[OFR2] MgPt2 [I41/amd], neutral Pt-site vacancy (V_Pt) (next to 6 Mg and 6 Pt), supercell of 24 atoms: density of states within about 0.4 eV of the Fermi level = 0.515 states/eV per atom
[BEEF-vdW] Ta2WSe4Te2 [P3m1] (remark: doubtful: the cell's symmetry or starting geometry may have kept it from a lower structure): density of states within about 0.4 eV of the Fermi level = 0.586 states/eV per atom
[DFT (r2SCAN)] ScPt2Sn [P63/mmc], neutral Pt self-interstitial (Pt_i), supercell of 32 atoms: density of states within about 0.4 eV of the Fermi level = 0.385 states/eV per atom
[LAK] Pb4Sb2O [I4mm]: density of states within about 0.4 eV of the Fermi level = 0.167 states/eV per atom
[DFT (r2SCAN)] Mg14ZrAl [Amm2], Cd-on-Mg substitution (Cd_Mg) (site 7 of 7), 7.14% Cd doping: density of states within about 0.4 eV of the Fermi level = 0.432 states/eV per atom
[DFT (PBEsol)] ScTiMn4 [F-43m]: density of states within about 0.4 eV of the Fermi level = 1.219 states/eV per atom, spin polarisation near the Fermi level = 18.11 %, largest spin moment on one atom = 0.425 μB
[r2SCAN+SOC] PdCu4In [F-43m]: density of states within about 0.4 eV of the Fermi level = 0.345 states/eV per atom
[vdW-DF3-opt2] Y7Co2Te2 [Imm2], S-on-Te substitution (S_Te) (8-fold site), 1/6 substitution: density of states within about 0.4 eV of the Fermi level = 0.920 states/eV per atom
[SCAN+rVV10] Mg15Sc [P-6m2], neutral H interstitial, 48-atom cell: density of states within about 0.4 eV of the Fermi level = 0.460 states/eV per atom
[WC] MgAu6 [P4/mmm]: density of states within about 0.4 eV of the Fermi level = 0.284 states/eV per atom
[r2SCAN+D3(BJ)+SOC] V6GeSb [Pm-3], Zn-on-Ge substitution (Zn_Ge), 1/4 substitution: density of states within about 0.4 eV of the Fermi level = 1.121 states/eV per atom
[r2SCAN+D3(BJ)] NbW2SSe5 [Cm]: density of states within about 0.4 eV of the Fermi level = 0.324 states/eV per atom